Computed values

Calculations on a thin (110)-oriented layer of FeRh (around 10 angstroms thick, outermost iron swapped out for indium) with PBEsol yield a mean distance to the nearest neighbour of 2.549 Å, a height between the outermost atoms of 9.433 Å and a distance from a replaced site to the nearest atom of the rest of the film of 2.652 Å. Calculations on rock-salt SrS (Fm-3m) with PBE yield a shear modulus (Hill average) of 32.28 GPa, a Young's modulus (Hill average) of 79.37 GPa, an elastic constant C11 of 108.3 GPa, an elastic constant C12 of 19.16 GPa, an elastic constant C44 of 25.96 GPa and a Poisson's ratio (Hill average) of 0.229.